Calculated properties

Compound & Symmetry & Functional & Remark & Mixing energy relative to ZrPtPd$_2$ and TiPtPd$_2$ in the P4/mmm structure [meV/atom] \\
\hline
Zr$_3$TiPt$_4$Pd$_8$ & I4/mmm & MS-B86bl & doubtful: it includes the strain energy of another functional's geometry & 3.850 \\
ZrTi$_3$Pt$_4$Pd$_8$ & I4/mmm & hybrid DFT (HSE06) & - & 4.066 \\